First-principles data

With r²SCAN+rVV10, we obtain for InHfTe2 (R3m) an interband ε2 (0.5 eV) of 13, an interband ε2 (0.75 eV) of 17, an interband ε2 (1 eV) of 25, an interband ε2 (1.25 eV) of 20, an interband ε2 (1.5 eV) of 17 and an interband ε2 (2 eV) of 9.0.
With r²SCAN, we obtain for V4CP2N (P-3m1) an interband ε2 (0.5 eV) of 81, an interband ε2 (0.75 eV) of 57, an interband ε2 (1 eV) of 39, an interband ε2 (1.25 eV) of 28, an interband ε2 (1.5 eV) of 24 and an interband ε2 (2 eV) of 22.
Calculations on Pb2MnCl6 (P4_2/mnm) with r²SCAN+U+rVV10 yield a volume of 29.1 Å³/atom.
With r²SCAN+rVV10, we obtain for BaAuBi (P6_3/mmc) a states at the Fermi level per eV per atom of its element (Ba 5d) of 0.023, a states at the Fermi level per eV per atom of its element (Au 5d) of 0.013, a states at the Fermi level per eV per atom of its element (Bi 6s) of 0.004 and a states at the Fermi level per eV per atom of its element (Bi 6p) of 0.051.
Calculations on TaPdAl2 (P4/mmm) with r²SCAN yield an interband ε2 (0.5 eV) of 31, an interband ε2 (0.75 eV) of 31, an interband ε2 (1 eV) of 30, an interband ε2 (1.25 eV) of 30, an interband ε2 (1.5 eV) of 28 and an interband ε2 (2 eV) of 21.
Calculations on BaLu2CoO5 (Pnma) with r²SCAN+U yield a formation energy of -3.13 eV/atom.
With r²SCAN, we obtain for Tl2PbCu(NO2)6 (Fmmm) an electron density of states mass of 3.5 m_e, an effective density of conduction states at 300 K of 1.7e+20 per cm³, a distance to the next conduction band of its spin of 0.94 eV, a distance to the conduction bottom of the other spin of 0.81 eV, a hole mass of 1.4 m_e and a hole density of states mass of 1.7 m_e.
With r²SCAN, we obtain for YOS (Cmce) an elastic constant (C11) of 174 GPa, an elastic constant (C12) of 56.8 GPa, an elastic constant (C13) of 56.4 GPa, an elastic constant (C22) of 214 GPa, an elastic constant (C23) of 81.7 GPa and an elastic constant (C33) of 217 GPa.
With r²SCAN, we obtain for Sc2AsS (R-3m) an elastic constant (C11) of 179 GPa, an elastic constant (C12) of 48.0 GPa, an elastic constant (C13) of 61.7 GPa, an elastic constant (C33) of 163 GPa, an elastic constant (C44) of 80.0 GPa and an elastic constant (C14) of 18.7 GPa.
Calculations on Ca6Br5Cl7 (Amm2) with r²SCAN+rVV10 yield a hole mass (along c) of 1.8 m_e, a hole mass (along b) of 2.7 m_e and a hole mass (along a) of 3.2 m_e.
With r²SCAN, we obtain for La2Rh4SnAs3 (P-4m2) a mean Bader basin volume (La) of 21.0 Å³, a mean Bader basin volume (Rh) of 19.2 Å³, a mean Bader basin volume (Sn) of 18.5 Å³ and a mean Bader basin volume (As) of 18.5 Å³.
With r²SCAN, we obtain for skutterudite Co2Ge3Se3 a hole mass (in the ab plane) of 0.26 m_e and a hole mass (along c) of 0.25 m_e.